1. ZrHoSb (#139): r2SCAN+rVV10 total spin magnetization (SOC included, 4f moments excluded) 0.09 μB per formula unit
2. Hg₂Er (#191): r2SCAN total spin magnetization (SOC included, 4f moments excluded) 0.14 μB per formula unit
3. Hg₂Dy (#191): r2SCAN total spin magnetization (SOC included, 4f moments excluded) 0.21 μB per formula unit
4. Sn₃Pr₅ (#193): r2SCAN total spin magnetization (SOC included, 4f moments excluded) 0.78 μB per formula unit